{"compound": "tetragonal SrPdAs", "space_group": "I4₁md", "method": "HSE06 hybrid DFT", "calculated band gap [eV]": 0.0}
{"compound": "rhombohedral Be₂Zn₃Se₄Te", "space_group": "R3m", "system": "(11-20)-plane biaxial strain: -3%, cell clamped out of plane", "method": "GGA-PBEsol", "calculated band gap [eV]": 1.7}
{"compound": "tetragonal Ga₆AlAs₇", "space_group": "I-4m2", "method": "evGW0@r²SCAN", "calculated band gap [eV]": 1.6}
{"compound": "tetragonal Al₂SnSe", "space_group": "I-42d", "method": "B3LYP", "calculated band gap [eV]": 1.9}
{"compound": "triclinic NbS₂F₂", "space_group": "P-1", "method": "HSE06+D3(BJ)", "calculated band gap [eV]": 2.6}
{"compound": "magnesium aluminate spinel", "method": "r2SCAN meta-GGA", "calculated band gap [eV]": 6.2}
{"compound": "hexagonal RbBeSb", "space_group": "P-6m2", "method": "LDA (VWN)", "remark": "doubtful: the result may owe much to the strain of another method's geometry", "calculated band gap [eV]": 0.6}
{"compound": "HgCdTe2", "space_group": "P3m1", "method": "HSE06 hybrid DFT", "calculated band gap [eV]": 0.0}
{"compound": "monoclinic ordered In₀.₂₅Ga₀.₇₅Te₀.₂₅Se₀.₅S₀.₂₅", "space_group": "Cm", "method": "DD-PBE0", "calculated band gap [eV]": 1.6}
{"compound": "trigonal HfV₂C₃", "space_group": "P-3m1", "method": "HSE06 hybrid DFT", "calculated band gap [eV]": 0.0}
{"compound": "orthorhombic CsVTe₃", "space_group": "C222₁", "method": "M06-SX", "calculated band gap [eV]": 0.0}
{"compound": "orthorhombic ordered Sc₀.₇₅Ga₀.₂₅N", "space_group": "Pmmm", "system": "under biaxial strain of +0.8% in the (010) plane", "method": "revTPSS", "calculated band gap [eV]": 0.5}
{"compound": "monoclinic ordered Sc₀.₅In₀.₂₅Al₀.₂₅N", "space_group": "Pm", "method": "MN15", "calculated band gap [eV]": 4.5}
{"compound": "CsInSe2", "space_group": "C2/c", "lab value": "CsInSe2 (phase not stated): band gap 2.81 eV", "method": "optB88-vdW", "calculated band gap [eV]": 1.8}
{"compound": "Sn2TeS3", "space_group": "R-3m", "method": "optPBE-vdW", "remark": "doubtful: the gap is so narrow that the bands may be crossed or inverted", "calculated band gap [eV]": 0.0}
{"compound": "orthorhombic Sr₂Au₃Ga", "space_group": "Pmm2", "method": "OFR2", "calculated band gap [eV]": 0.0}